| Crystal | Symmetry | Case | Method | ΔE relative to the R3 ordered structure (46% unlike pairs) [meV atom⁻¹] |
|---|---|---|---|---|
| GeHfMg2O6 | R3, No. 146 | ordered, space group R3, 54% unlike pairs | HSE06 | 22.80 |